HSE run on Al6P2As3Sb (space group Pm, no. 6) finished: unit-cell parameter a = 5.679 Å, lattice constant b = 4.023 Å, unit cell dimension c = 12.10 Å
HSE run on scandium chromium oxide ScCrO4 (space group I4_1/amd, no. 141), (110) slab, 4.8 Å film finished: ionization potential = 7.33 eV
r²SCAN+D3(BJ) run on ordered Ta0.75Nb0.25S2 (space group R-3m, no. 166) finished: E_form = -1.26 eV per atom
r²SCAN run on Y3PtPd2Sn3 (space group P-62m), (10-10) surface, 12.9 Å film finished: surface energy = 1.34 J/m^2
r²SCAN+rVV10 run on intermetallic CrIr (space group Cmmm, no. 65), (100) slab, 8.6 Å film (remark: doubtful: the run may have ended in a false, metastable or unconverged electronic or spin state) finished: net magnetic moment μ = 1.34 μB per atom
GGA-PBEsol run on uranium platinum carbide U2PtC2 (space group I4/mmm, no. 139), Sr_U, 1 in 10 finished: electronic density of states near the Fermi level (within about 0.4 eV) = 1.713 states/eV per atom, spin polarization near the Fermi level = 49.03 %, M_tot per cell = 9.173 μ_B, max. atomic spin moment ms = 0.868 μ_B
MACE-MPA-0 (machine-learned potential) run on calcium magnesium oxide Ca2MgO3 (space group P-3m1, no. 164), (11-20) slab, 8.1 Å film finished: surface energy = 1.43 J/m^2
MACE-MPA-0 (machine-learned potential) run on lutetium bismuth oxide LuBiO2 (space group R-3m, no. 166), (11-20) slab, 3.4 Å film finished: surface energy = 0.96 J/m^2
PBEsol+DMFT run on V3PO7 (space group R3m, no. 160) finished: theoretical band gap Eg = 1.62 eV
GGA-PBEsol run on gold gallium telluride AuGa5Te8 (space group P-42m, no. 111), V_Te⁰ (next to 3 Ga), 28-atom cell finished: mean radial displacement of the defect's first coordination shell (positive outward) = -0.685 Å, largest atomic shift in the host crystal = 1.206 Å
r²SCAN+rVV10 run on Mo2CrPtN (space group P4/mmm), neutral Cr-on-Mo antisite, 30-atom cell, from the pure elements (remark: doubtful: it includes the strain energy of another functional's geometry) finished: formation enthalpy = -0.28 eV
HLE17 run on Fe3Al2Si3 (space group P-1), W substituting for Al (15-fold site), 1 in 8 (remark: doubtful: the moment doesn't fit the electron count, so bands are partly filled on this k-mesh) finished: M_tot per cell = 2.892 μ_B, max. atomic spin moment ms = 1.735 μ_B
DFT-LDA run on intermetallic LaScNi2Ga2 (space group P-3m1, no. 164) finished: electronic density of states near the Fermi level (within about 0.2 eV) = 0.897 states/eV per atom
r²SCAN run on intermetallic SrCuGa2Al (space group I-4m2, no. 119), (100) slab, 6.3 Å film finished: average distance from each atom to its closest neighbor = 2.645 Å, extent of the slab's atomic coordinates along the surface normal = 4.703 Å, min. internuclear distance = 2.439 Å
BEEF-vdW run on Zr2Ta2MoC5 (space group C2/m), P substituting for C (next to 6 Ta), 1 in 15 (remark: doubtful: it includes the strain energy of another functional's geometry) finished: ΔE_sub = 1.39 eV
r²SCAN run on ordered Hf3.5Zr0.5FeNiAs2 (space group Cm, no. 8) finished: electronic density of states near the Fermi level (within about 0.4 eV) = 0.634 states/eV per atom, ΔE_mix vs. Pm Zr4FeNiAs2 and Pm Hf4FeNiAs2 = 4.397 meV per atom